Calculated properties

Task: estimate the ωB97M-V/SMD//B3LYP-D4 result for the transition state in the aqueous cleavage of the Hf-O bond of Hf(OSiH3)2(OH)-OSiH3 (a cluster model of a silicate of Hf) by acid hydrolysis with H3O⁺ (3 further explicit waters, etchant at 1 mol/L, hydrolysis; at this point: Hf-O breaks).
Answer: Wiberg bond index of the Hf–O bond to the leaving group 0.11, intrinsic atomic orbital (IAO) charge on the Hf center 1.74 e and intrinsic atomic orbital (IAO) charge of the departing oxygen -0.87 e